First-principles data

crystal; case; functional; remark; estimated outward kinetic energy of the ejected SiF₃ after a recoil of 4.776 eV [eV]
(100)-oriented Si (2×1 reconstruction, starting termination of one H per dimer atom, subsequent HF uptake of 3.4 nm⁻²); recoil ejection of SiF3 from the surface, kick along the outward normal to the group SiF3 as a whole, which has 1 Si-Si bond to the surface and whose Si lies 1.08 Å below the highest atom, 1.18 nm² cell at 0 K; r²SCAN molecular dynamics; not checked against measurements; 0.02